DFT-r2SCAN run on TiNbGa6 (P4/mmm), Si substituting for Ga (next to 8 Ga and 4 Nb), 1 in 24 finished: density of states within about 0.4 eV of the Fermi level = 0.231 states/eV per atom
DFT-PBEsol run on orthorhombic NbTaYGe2 (F222) (remark: doubtful: it relaxed to a cell whose proportions differ from the given one's by over 8%) finished: density of states within about 0.4 eV of the Fermi level = 0.325 states/eV per atom, energy of mixing from YTa2Ge2 and YNb2Ge2 in the I4/mmm structure = -0.216 meV/atom
DFT-r2SCAN run on MgScSe2 (R3m), P substituting for Se (site 1 of 2), 1 in 14 finished: density of states within about 0.4 eV of the Fermi level = 0.501 states/eV per atom
HSE12 run on BaIn4Ge2 (P42/mnm), As substituting for Ge, 1 in 8 finished: density of states within about 0.4 eV of the Fermi level = 0.383 states/eV per atom
MS1 run on hexagonal Nb2CN (P-6m2) finished: density of states within about 0.4 eV of the Fermi level = 0.482 states/eV per atom
WC run on cubic Co7Hf4Ge6 (Im-3m) finished: density of states within about 0.4 eV of the Fermi level = 0.517 states/eV per atom
DFT-r2SCAN run on Au12Ag3Al (P4/mmm), Hg substituting for Au (site 2 of 5), 1 in 24 finished: density of states within about 0.4 eV of the Fermi level = 0.280 states/eV per atom
rMGGAC run on tetragonal Ca3SrBa4 (P4/mmm) finished: density of states within about 0.4 eV of the Fermi level = 1.612 states/eV per atom
N12 run on HfRuPdGa (I-4m2), neutral Ga vacancy, 32-atom cell finished: density of states within about 0.4 eV of the Fermi level = 0.412 states/eV per atom
DFT-r2SCAN run on trigonal OsRb2F6 (P-3m1), neutral interstitial copper atom (Cu_i), 27-atom host supercell (remark: doubtful: the run may have ended in a false, metastable or unconverged electronic or spin state) finished: density of states within about 0.4 eV of the Fermi level = 0.334 states/eV per atom, spin polarisation near the Fermi level = -98.18 %
r²SCAN+SOC run on tetragonal Ga2Cu2Y (I4/mmm), strontium dopant on an yttrium site (SrY), on 1 of 5 sublattice sites (remark: doubtful: the average over energy may be far from the value at the Fermi level itself, and can even change the other way) finished: density of states within about 0.4 eV of the Fermi level = 0.461 states/eV per atom
DFT-PBEsol run on CaIrGaAl (R3m), neutral Al vacancy, 52-atom cell finished: density of states within about 0.4 eV of the Fermi level = 0.441 states/eV per atom
r²SCAN+D3(BJ) run on tetragonal InZnLa2 (P4/mmm), neutral indium-on-zinc antisite (InZn), 32-atom host supercell finished: density of states within about 0.4 eV of the Fermi level = 0.792 states/eV per atom
SCAN+rVV10 run on cubic In2La6N (Fm-3m), oxygen dopant on a nitrogen site (ON), on 1 of 4 sublattice sites finished: density of states within about 0.4 eV of the Fermi level = 0.918 states/eV per atom
r²SCAN+D3(BJ) run on orthorhombic AlCu2TeSe2 (Cmc2_1) finished: density of states within about 0.4 eV of the Fermi level = 0.527 states/eV per atom
DFT (LDA) run on orthorhombic Au2Y2Mg3 (Cmmm) finished: density of states within about 0.4 eV of the Fermi level = 0.571 states/eV per atom
DFT-HSE06 run on Ti5TaSb2 (P-4m2), neutral Ta-on-Ti antisite (site 1 of 2), 32-atom cell finished: density of states within about 0.4 eV of the Fermi level = 1.066 states/eV per atom
r²SCAN+SOC run on hexagonal Nb4TaHfN6 (P-6m2), carbon dopant on a nitrogen site (CN) (next to 3 Nb and 3 Ta), on 1 of 24 sublattice sites finished: density of states within about 0.4 eV of the Fermi level = 0.260 states/eV per atom
DFT-r2SCAN run on tetragonal Sr15Ba (P4/mmm), neutral strontium vacancy defect (VSr) (site 3 of 7), 32-atom host supercell finished: density of states within about 0.4 eV of the Fermi level = 1.293 states/eV per atom
DFT-HSE06 run on WC-type ZrTe, titanium dopant on a zirconium site (TiZr), on 1 of 18 sublattice sites finished: density of states within about 0.4 eV of the Fermi level = 0.153 states/eV per atom
optB88-vdW run on cubic Ir7Mo (Fm-3m), neutral iridium vacancy defect (VIr) (next to 10 Ir and 2 Mo), 32-atom host supercell finished: density of states within about 0.4 eV of the Fermi level = 0.856 states/eV per atom
DFT-r2SCAN run on tetragonal AlFe14Si (P4/mmm) finished: density of states within about 0.4 eV of the Fermi level = 0.581 states/eV per atom, spin polarisation near the Fermi level = -38.97 %, largest spin moment on one atom = 2.801 μB
AM05 run on rhombohedral Sb, gold at a substitutional site (AuSb), 1.85% Au substitution finished: density of states within about 0.4 eV of the Fermi level = 0.274 states/eV per atom
DFT-r2SCAN run on hexagonal Ga2Zn3Sr (P6/mmm), neutral zinc-on-gallium antisite (ZnGa), 36-atom host supercell finished: density of states within about 0.4 eV of the Fermi level = 0.296 states/eV per atom
DFT-r2SCAN run on tetragonal PdRh3Sr2Ge4 (P-4m2), neutral interstitial hydrogen atom (H_i), 30-atom host supercell finished: density of states within about 0.4 eV of the Fermi level = 0.560 states/eV per atom
DFT-PBEsol run on trigonal Al3Cu2 (P-3m1), silver dopant on an aluminum site (AgAl) (11-fold site), on 1 of 18 sublattice sites finished: density of states within about 0.4 eV of the Fermi level = 0.255 states/eV per atom
DFT-PBEsol run on Ru3Co (P-6m2), neutral C interstitial, 36-atom cell finished: density of states within about 0.4 eV of the Fermi level = 0.936 states/eV per atom, spin polarisation near the Fermi level = -2.73 %, largest spin moment on one atom = 1.282 μB
DFT-r2SCAN run on MgIn5Se8 (I-4m2), neutral N interstitial, 28-atom cell finished: density of states within about 0.4 eV of the Fermi level = 0.135 states/eV per atom
DFT-r2SCAN run on PtCu3 (Pm-3m), Li substituting for Cu, 1 in 24 finished: density of states within about 0.4 eV of the Fermi level = 0.443 states/eV per atom
DFT-r2SCAN run on orthorhombic perovskite RuCaO3 finished: density of states within about 0.4 eV of the Fermi level = 0.325 states/eV per atom, spin polarisation near the Fermi level = -93.68 %, largest spin moment on one atom = 1.262 μB
DFT-r2SCAN run on tetragonal TiHf2Mg2 (I4/mmm), neutral interstitial hydrogen atom (H_i), 25-atom host supercell finished: density of states within about 0.4 eV of the Fermi level = 0.653 states/eV per atom
DFT-PBEsol run on CeFe2P2 (I4/mmm), La substituting for Ce, 1 in 5 finished: density of states within about 0.4 eV of the Fermi level = 1.304 states/eV per atom